compound, symmetry, functional, states at the Fermi level [per eV per atom]
ErFe₂Si₂, I4/mmm, DFT-r2SCAN, 0.28
YNiGa₂, Cmmm, DFT-r2SCAN, 0.45
TiNbTe₄, C2/m, r2SCAN+rVV10, 0.57
Sr₂Pd₃AgGa₄, P4̄m2, DFT-r2SCAN, 0.49
Ti₅Al₃, Cmmm, DFT-r2SCAN, 0.69
LaHf2Ir2, I4/mmm, DFT-r2SCAN, 0.84
TmRh3B, Pm-3m, DFT-r2SCAN, 0.62
Ca₂Pt₄CuSi₃, P4̄m2, DFT-r2SCAN, 0.52
Nb2InC, R3m, DFT-r2SCAN, 0.45
LaNi₃Cu₉, C2/m, DFT-r2SCAN, 0.45
Y₂Pt₃Al, P6₃/mmc, DFT-r2SCAN, 0.45
Y2ScPd3, P-3m1, DFT-r2SCAN, 0.60
ZnIn₆Sn, C2/m, DFT-r2SCAN, 0.43
Cu₂FeSe₄, Imma, DFT-r2SCAN, 0.45
LaPdPtGa₂, P4/nmm, DFT-r2SCAN, 0.60
Ba₆AgIn₂N, P2₁/c, DFT-r2SCAN, 0.42